First-principles data

| compound | system | theory | remark | result |
|---|---|---|---|---|
| amorphous SiO$_{2}$ with 4.1×10¹⁴ OH/cm² | reaction O-H* + HfI4 → O-HfI3* + HI at a full inhibitor layer of acetic acid (bound by AcOH + OH* → C2H3O2* + H2O; 3.4 per nm²), less one molecule per cell,, 1.45 nm² surface unit cell | ωB97M-V//r2SCAN+rVV10 | not checked against measurements; one patch of a glass that a learned potential made; the slab has a lower form | energy change of reaction from isolated reactants to adsorbed products -1.25 eV |
| first intermediate in the aqueous cleavage of the Si-O bond of Si(OSiH3)F2-OSiH3 (a cluster model of SiO2) by two HF | 3 further explicit waters, etchant at 1 mol/L, its parts already together, associative path; at this point: adduct | ωB97M-V/SMD//B3LYP-D4 | - | Wiberg bond index of the Si–O bond to the leaving group 0.67; IAO net charge q(Si) of the central atom 2.00 e; leaving O atom charge (IAO) -1.00 e |
| Si$_{3}$Ge:Al (P-4m2, [Al] = 1.9×10²⁰ cm⁻³, 1.56% of Ge sites) | atomically ordered alloy, neutral dopants on a regular lattice, r2SCAN cell of the dopant-free crystal, SOC off | LAK on r2SCAN geometries | not checked against measurements | dopant-induced VB edge shift (host-core reference) 0.047 eV; retained spectral weight at the valence band maximum (VBM) 92 %; Al contribution to the valence band maximum 1.4 %; CBM shift upon doping, with host-core alignment 0.019 eV; unfolded spectral weight of the conduction band minimum 99 %; fraction of the conduction band edge state on aluminum 0.3 % |
| gas-phase dissociation EtCHO → C2H5 + HCO | parent molecule: propanal | r2SCAN-D4//ωB97X-D3(BJ) | not checked against measurements | dissociation energy at 0 K 3.26 eV |
| the reaction cyclo[C(CH2CH3)(SiH2)CHCHCHCH]* → cyclo[C(CH2CH3)(SiH)CHCHCHCH]* + H* on Ni-terminated δ-Ni2Si(100) (axes b < a < c) | - | r2SCAN+rVV10//rev-vdW-DF2 | not checked against measurements | energy of reaction with all species adsorbed separately 0.00 eV |
| conversion of surface-bound cyclo[CH(O)CHCHCHCHCH] to cyclo[CCHCH(O)CHCHCH] by O adatoms, with OH* as co-product, on Mo(321) | - | RPBE//rev-vdW-DF2 | - | E$_{act}$ vs. separately adsorbed reactants 1.63 eV |
| Y in place of Hf paired with a vacancy of O at the 180° domain wall on (100) in polar orthorhombic (Pca21) HfO2 | with the tetragonal pattern kept and the polar layers in register, charge +1, defect at (0.5, 0, 0.5) and (0.25, -0.25, 0.25) of the non-polar parent's cell, 3-fold O site, one defect per 51 Å² of wall | LDA on r2SCAN+rVV10 geometries | not checked against measurements; the wall slides freely from some places; the fixed cell favours places midway through a step; uncorrected for its images' field, which can attract the wall | defect–domain-wall binding energy (positive = attractive) 0.563 eV |
| monoclinic zirconia | Si atom occupying a Zr lattice site (Si$_{Zr}$), total magnetic moment 1 μB for q = -1 and 0 μB for q = -2 | r2SCAN | a lower electronic state was found; one charge would lose its carrier to a band; the host also self-traps holes; such values missed their lab check | emission FWHM at 0 K for hole capture in charge state -2 0.59 eV |